cubic ZnS(111)A with a BaSi2O5(100) overlayer | r2SCAN+rVV10 with HSE06 band edges | E_v(BaSi2O5) - E_v(ZnS): -1.62 eV | E_c(BaSi2O5) - E_c(ZnS): 1.65 eV
Fm-3m Na2O(111) on I41/amd BaCu2O2(112) | r2SCAN+rVV10 with HSE06 band edges | E_v(Na2O) - E_v(BaCu2O2): 0.0112 eV | E_c(Na2O) - E_c(BaCu2O2): 1.02 eV
P63mc CdBr2(0001) [4H polytype] on P4/mmm K2PtCl4(100) | r2SCAN+rVV10 with HSE06 band edges | E_v(CdBr2) - E_v(K2PtCl4): -2.62 eV | E_c(CdBr2) - E_c(K2PtCl4): -1.81 eV
Pm-3m ScF3(110) on I4/mmm Bi2O2Se(103) | r2SCAN+rVV10 with HSE06 band edges | E_v(ScF3) - E_v(Bi2O2Se): -5.37 eV | E_c(ScF3) - E_c(Bi2O2Se): 2.48 eV
Ga2AsP(001) [zincblende (100)] with a BeTe(100) overlayer, coincidence cell 4 | r2SCAN+rVV10 with HSE06 band edges | E_v(BeTe) - E_v(Ga2AsP): -0.464 eV | E_c(BeTe) - E_c(Ga2AsP): 0.160 eV
Gd2Ti2O7(110) with an InP(110) overlayer | r2SCAN+rVV10 with HSE06 band edges (remark: 4f levels left out) | E_v(InP) - E_v(Gd2Ti2O7): 2.57 eV | E_c(InP) - E_c(Gd2Ti2O7): -0.541 eV
BaAl2Te4(100) with a ZnV2O6(10-1) overlayer | r2SCAN+rVV10 with HSE06 band edges | E_v(ZnV2O6) - E_v(BaAl2Te4): -3.09 eV | E_c(ZnV2O6) - E_c(BaAl2Te4): -1.52 eV
RbGeI3(100) with a CaSe(100) overlayer | r2SCAN+rVV10 with HSE06 band edges | E_v(CaSe) - E_v(RbGeI3): -1.32 eV | E_c(CaSe) - E_c(RbGeI3): 1.17 eV
LiCoO2(0001) with an AgAlTe2(101) overlayer | r2SCAN+rVV10 with HSE06 band edges | E_v(AgAlTe2) - E_v(LiCoO2): 0.314 eV | E_c(AgAlTe2) - E_c(LiCoO2): -1.98 eV
SrH2(100) with a GaP(110) overlayer | r2SCAN+rVV10 with HSE06 band edges | E_v(GaP) - E_v(SrH2): 1.75 eV | E_c(GaP) - E_c(SrH2): -0.245 eV
CaMg2N2(0001) with a SrMg2N2(0001) overlayer | r2SCAN+rVV10 with HSE06 band edges | E_v(SrMg2N2) - E_v(CaMg2N2): -0.0950 eV | E_c(SrMg2N2) - E_c(CaMg2N2): -0.456 eV
CuBSe2(110) with a ZnWO4(110) overlayer | r2SCAN+rVV10 with HSE06 band edges | E_v(ZnWO4) - E_v(CuBSe2): -3.44 eV | E_c(ZnWO4) - E_c(CuBSe2): -1.44 eV
BeTe(110) with an Y2Ti2O7(110) overlayer | r2SCAN+rVV10 with HSE06 band edges | E_v(Y2Ti2O7) - E_v(BeTe): -3.50 eV | E_c(Y2Ti2O7) - E_c(BeTe): -1.38 eV
Zn2V2O7(021) with a MgF2(100) overlayer, coincidence cell 3 | r2SCAN+rVV10 with HSE06 band edges | E_v(MgF2) - E_v(Zn2V2O7): -2.35 eV | E_c(MgF2) - E_c(Zn2V2O7): 3.83 eV
ZnSnAs2(101) with a Zn2SnO4(001) [spinel (100)] overlayer | r2SCAN+rVV10 with HSE06 band edges | E_v(Zn2SnO4) - E_v(ZnSnAs2): -2.77 eV | E_c(Zn2SnO4) - E_c(ZnSnAs2): -0.593 eV
P-3m1 MgI2(0001) on R-3m Tl2O(0001) | r2SCAN+rVV10 with HSE06 band edges | E_v(MgI2) - E_v(Tl2O): -1.62 eV | E_c(MgI2) - E_c(Tl2O): 1.56 eV